{"compound": "copper", "space_group": "No. 225", "system": "cleavage fracture on a (111) plane decorated with Ge_Cu substitutional defects, Ge areal density 4.52 nm⁻², i.e. 1 per 4 in-plane primitive cells, uncharged cell, interlayer spacing 2.06 Å at the cut", "method": "PBEsol on rescaled r2SCAN geometries", "remark": "not checked against measurements", "change in unrelaxed cleavage energy per Ge atom with respect to the pristine crystal [eV]": -0.77, "maximum traction under rigid separation (estimated at the r2SCAN peak-traction opening) [GPa]": 20.4, "peak traction change Δσ_max/σ_max,0 relative to the pure crystal (estimated at the r²SCAN peak opening) [%]": -13.9}
{"compound": "gas-phase dissociative ionization e⁻ + Hf(OMe) → Hf + OCH3⁺ (rearranged) + 2 e⁻", "method": "PBE0-D3(BJ)//ωB97X-D3(BJ)", "remark": "not checked against measurements; an atom's spin-orbit lowering may be too small", "thermochemical threshold at 0 K [eV]": 12.44}
{"compound": "α-cristobalite SiO2(101) with 4.9 OCH3 per nm²", "system": "recoil ejection of O(CH3) from the surface, single trajectory, recoil energy 7.224 eV, whole O(CH₃) group kicked along the outward surface normal, 1 O–Si bond to the surface, group's O atom 1.83 Å below the topmost atom, 1.63 nm² cell, 0 K", "method": "r2SCAN molecular dynamics", "sphere-integrated magnetic moment on the O(CH₃) fragment after 7.94 fs [Bohr magnetons]": 0.00, "sphere-integrated magnetic moment on the O(CH₃) fragment after 18.71 fs [Bohr magnetons]": 0.00, "sphere-integrated magnetic moment on the O(CH₃) fragment after 32.19 fs [Bohr magnetons]": 0.00, "sphere-integrated magnetic moment on the O(CH₃) fragment after 54.69 fs [Bohr magnetons]": 0.57, "sphere-integrated magnetic moment on the O(CH₃) fragment after 89.19 fs [Bohr magnetons]": 0.72, "sphere-integrated magnetic moment on the O(CH₃) fragment after 132.69 fs [Bohr magnetons]": 0.76}
{"compound": "glassy InGaZnO₄", "system": "In atom (bonded to 6 O; 3.23 Å from the defect) at interstitial H (charge -1; as H on metal; nearest metals Zn at 1.7 Å, In at 2.1 Å, Zn at 2.9 Å, Ga at 3.0 Å and In at 3.2 Å)", "method": "DFT-r2SCAN", "remark": "not checked against measurements; a learned potential made the glass; usually not the lowest form at this charge; includes a lasting rearrangement of the glass; without the cell's charged background, about 0.2 eV higher per unit of positive charge; with the core hole its sign may differ", "initial-state In 1s binding energy relative to the average for indium in the defect-free film [eV]": 0.47, "defect-induced initial-state shift in the In 1s binding energy of the same atom [eV]": 0.09}
{"compound": "zinc(II) oxide", "system": "Mg replacing Zn adjacent to an interstitial H atom, charge +1, Cs symmetry, local vibrational mode: the highest of 7 found about its light atoms, mainly a stretch of O-H", "method": "DFT-r2SCAN", "ν_anh(0→1) of the uncoupled mode [cm⁻¹]": 3510, "anharmonic first-overtone frequency [cm⁻¹]": 6833, "ν_anh(0→1) with D replacing H [cm⁻¹]": 2589, "frequency ratio r = ω_H/ωD including anharmonicity": 1.356, "(ν_anh − ν_harm)/ν_harm [%]": -4.9}
{"compound": "CF₂NO⁻ + F dissociation channel of electron attachment to an isolated CF₃NO molecule", "system": "parent molecule: trifluoronitrosomethane", "method": "r2SCAN-D4//ωB97X-D3(BJ)", "remark": "not checked against measurements", "thermochemical threshold at 0 K [eV]": 2.14}
{"compound": "RuCp2 adsorbed on amorphous Al2O3 with 7.2 OH per nm²", "system": "coverage 0.90 per nm², intact", "method": "RPBE-D3//r2SCAN+rVV10", "remark": "not checked against measurements; one small patch, and a learned potential made the glass; the surface is metastable, as it has a lower form", "adsorption energy (negative if bound) [eV]": -0.87}
{"compound": "fluorinated bixbyite In2O3(111), with 3.4 bridging F per nm², after replacing 0.6 O per nm² by 2 F each", "system": "reaction O(surface) + 2 HF(g) → 2 F(surface) + H2O(g), 1.78 nm² cell", "method": "r2SCAN+rVV10", "remark": "not checked against measurements", "mean ΔE_rxn from zero up to this coverage [eV]": -1.64}
{"compound": "aluminum nitride", "space_group": "No. 186", "system": "C_Al at the (0001) I1 stacking fault, in the q = +1 charge state", "method": "PBEsol on r2SCAN geometries", "remark": "not checked against measurements", "dopant segregation energy at the site closest to the fault plane, taken from the side of the polar fault with the lower dopant energy, negative values meaning segregation is favored [eV]": 0.135, "dopant segregation energy at the most favorable site near the fault, taken from the side of the polar fault with the lower dopant energy, negative values meaning segregation is favored [eV]": 0.014}
{"compound": "Si0.5Ge0.5(100)-(2×1), with one Cl on each dimer atom, after replacing 1.6 Cl per nm² by F", "system": "reaction Cl(surface) + HF(g) → F(surface) + HCl(g), 1.23 nm² cell", "method": "HSE06//r2SCAN+rVV10", "remark": "r2SCAN+rVV10 missed its lab check on metals; one random arrangement of the alloy", "mean ΔE_rxn from zero up to this coverage [eV]": -0.20, "ΔEr averaged over the coverage interval starting at 0.8 nm⁻² and ending at this coverage [eV]": -0.19}
{"compound": "amorphous Ga-Zn mixed oxide with a molar Ga-to-Zn ratio of 5:1", "system": "H atom (neighbours Ga at 1.66 Å (which has 3 O), Ga at 1.78 Å (4 O); nearest O at 2.56 and 2.57 Å) at an O vacancy holding one H (charge 0; as H on metal; the missing O was bonded to 3 Ga; nearest metals Ga at 1.7 Å, Ga at 1.8 Å, Ga at 2.4 Å, Ga at 3.4 Å and Ga at 3.7 Å)", "method": "HSE06 on r2SCAN geometries", "remark": "not checked against measurements; a learned potential made the glass; this form is never the stable one in HSE06", "¹H isotropic hyperfine parameter a [MHz]": 2.1, "principal hyperfine parameter Aii of ¹H (smallest in magnitude) [MHz]": 1.0, "intermediate-magnitude principal value of the ¹H hyperfine tensor [MHz]": 1.3, "principal ¹H hyperfine coupling constant of greatest magnitude [MHz]": 4.2}
{"compound": "free-standing (111) slab of polar orthorhombic (Pca21) ZrO₂ with 4 cation layers", "system": "bare slab, polar direction along c", "method": "r2SCAN on r2SCAN+rVV10 geometries", "remark": "not checked against measurements", "E_rel of the parent crystal (reference: bulk monoclinic P21/c) [meV per cation]": 50.0, "E_vac(P+ face) − E_vac(P− face) [eV]": -1.06}
{"compound": "brookite (TiO₂)_8 containing 6 substitutional Zr at Ti positions", "system": "1 SQS cell, stress = 0", "method": "HSE06 on r2SCAN+rVV10 geometries", "remark": "the same calculation in r2SCAN+rVV10 missed its lab check; the brookite cell is probably only metastable; these methods wrongly put other TiO2 phases below rutile; the brookite cell's phonons weren't tested", "E_rel (rutile reference) [meV per formula unit]": -33.7}
{"compound": "the reaction cyclo[CCHCH(O)CHCHCH]* + O* → cyclo[CCCH(O)CHCHCH]* + OH* on Ir(211)", "method": "harmonic transition-state theory on rev-vdW-DF2", "remark": "this method missed its lab check on barriers", "log10 of the forward rate coefficient in s⁻¹ per surface site at 200 °C, for unit coverages of the reactants": -1.7, "log10 of the forward rate coefficient in s⁻¹ per surface site at 300 °C, for unit coverages of the reactants": 0.9, "log10 of the forward rate coefficient in s⁻¹ per surface site at 400 °C, for unit coverages of the reactants": 2.7, "log10(k_rev/s⁻¹) at 300 °C, per site at unit coverages": -0.6}
{"compound": "silicon", "system": "substitutional Pt adjacent to an interstitial C atom, charge -1, spin 1/2, about Cs symmetry, nucleus: Si with 4 Si at 2.34 to 2.36 Å, 5.27 Å from the atom with the most spin, mean of 2 alike", "method": "DFT-HSE06", "remark": "the isotropic part lacks core polarization", "smallest-magnitude principal value of the ²⁹Si hyperfine tensor [MHz]": -11.8, "middle principal silicon-29 HFC value by magnitude [MHz]": -12.1, "²⁹Si A-tensor eigenvalue of greatest magnitude [MHz]": -16.2}
{"compound": "Ru(0001) (clean surface)", "system": "(cyclopentadienyl)tris(dimethylamido)hafnium adsorbed on a full inhibitor layer of trimethylamine (bound by NMe3 → C3H8N* + ½ H2; 3.2 per nm²), in-plane cell area 1.57 nm²", "method": "r2SCAN+rVV10", "shortest H···H distance between the molecule and an inhibitor [Å]": 2.09, "height of the precursor's Hf relative to the undisturbed layer's topmost non-H atom [Å]": 3.4, "net Bader charge of the adsorbed molecule [e]": -0.02}
{"compound": "Si2N2O", "space_group": "Cmc21", "system": "F on O's site next to a vacancy of O, charge -1", "method": "DFT-r2SCAN", "Q_Si (Bader, single atom at r = 1.4 Å from the defect centre) [e]": 2.55, "Q_Si (Bader, single atom at r = 1.6 Å from the defect centre) [e]": 2.15, "Q_N (Bader, single atom at r = 2.2 Å from the defect centre) [e]": -2.26, "Q_N (Bader, single atom at r = 2.5 Å from the defect centre) [e]": -2.30, "Q_Si (Bader, single atom at r = 2.6 Å from the defect centre) [e]": 2.33, "Q_N (Bader, single atom at r = 2.6 Å from the defect centre) [e]": -2.28}
{"compound": "bare W(110) versus amorphous Si3N4 with 4.3 NH2 and 4.3 NH per nm²", "system": "initial uptake of tetraisopropoxohafnium after the inhibitor acetic acid (100 Pa; a layer with a one-molecule gap in each cell wherever it stays), precursor at 10 Pa", "method": "transition-state theory on optB88-vdW//r2SCAN+rVV10 (no better than guessing on published processes)", "remark": "r2SCAN+rVV10 missed its lab check on sticking probabilities; first steps on ideal surfaces, not a film's selectivity; one patch of a glass that a learned potential made; the limits are for a further step that takes 1 s or no time; the slab has a lower form; this approach missed its lab check on selectivity; uptake on W(110) is rough", "minimum log10 ratio of the uptake rate on W(110) to that on Si₃N₄ at 150 °C": -28.8, "upper limit of log10 of the uptake rate on W(110) over that on Si₃N₄ at 150 °C": -24.7}
{"compound": "amorphous Ga-Zn mixed oxide with a molar Ga-to-Zn ratio of 1:1", "system": "O atom (bonded to 2 Ga and 2 Zn; 3.87 Å from the defect) at an O vacancy holding two H (charge +2; as one H on metal and a hydroxyl; the missing O was bonded to 2 Ga and 2 Zn; nearest metals Ga at 1.8 Å, Zn at 2.6 Å, Zn at 2.9 Å, Ga at 3.0 Å and Zn at 3.1 Å)", "method": "LAK on r2SCAN geometries", "remark": "such values missed their lab check; a learned potential made the glass", "oxygen-17 quadrupolar coupling C_Q [MHz]": -2.04}
{"compound": "amorphous In-Ga-Zn-O (In:Ga:Zn = 4:1:1)", "system": "O atom (bonded to 2 In and 1 Ga; 2.79 Å from the defect) at an O vacancy holding one H (charge +1; as H on metal; the missing O was bonded to 3 In and 1 Ga; nearest metals In at 2.2 Å, In at 2.2 Å, In at 2.3 Å, Ga at 2.4 Å and In at 3.1 Å)", "method": "DFT-r2SCAN", "remark": "not checked against measurements; a learned potential made the glass; without the cell's charged background, about 0.2 eV higher per unit of positive charge; with the core hole its sign may differ", "initial-state O 1s binding energy relative to the average for oxygen in the defect-free film [eV]": 0.56, "defect-induced initial-state shift in the O 1s binding energy of the same atom [eV]": 0.39}
{"compound": "hydrogenated amorphous silicon carbonitride (SiCN:H) with 39% H (modelled as Si36N22C28H54)", "system": "one HCl molecule, at one cell's bottleneck, centred 0.98 Å from the nearest atom of the undisturbed glass, closest contact H to H 2.05 Å, at the transition state", "method": "r2SCAN+rVV10", "remark": "the glass is a bond-switching model; for the intact gas, which may also react with the glass; the gas reacts beyond the saddle", "highest harmonic frequency from the guest-only partial Hessian [cm⁻¹]": 2870, "2nd highest harmonic frequency of the guest (host atoms fixed) [cm⁻¹]": 350, "guest harm. vib. freq. (3rd highest, glass fixed) [cm⁻¹]": 250, "4th highest guest harmonic frequency in the frozen-host approximation [cm⁻¹]": 170, "5th highest guest harmonic frequency in the frozen-host approximation [cm⁻¹]": 150}
{"compound": "gas-phase dissociative ionization e⁻ + RuCp(allyl)(CO) → RuCp(allyl)⁺ + CO + 2 e⁻", "method": "PBE0-D3(BJ)//ωB97X-D3(BJ)", "remark": "not checked against measurements", "thermochemical threshold at 0 K [eV]": 8.87}
{"compound": "H-covered Ge(001)-2×1, with one Sn atom as the first atom's partner in its dimer", "system": "reaction H* + H* → H2(g) (recombinative desorption) at neighbouring atoms of two dimers in one row (Ge-H and Ge-H), in-plane supercell area 2.56 nm²", "method": "RPBE//r2SCAN+rVV10", "remark": "not checked against measurements", "reaction energy including product desorption [eV]": 1.01, "reaction energy to the adsorbed products, before desorption [eV]": 1.04, "ΔE_des of the gaseous product [eV]": -0.03}
{"compound": "Ge-site-doped SiGe (F-43m) with 3.7×10²⁰ Bi atoms per cm³ (1.56% of that sublattice)", "system": "ordered alloy, neutral dopants in a periodic supercell, undoped r2SCAN lattice parameters, without SOC", "method": "TASK on r2SCAN geometries", "remark": "not checked against measurements", "Fermi energy EF above the conduction-band minimum (CBM) [eV]": 0.114}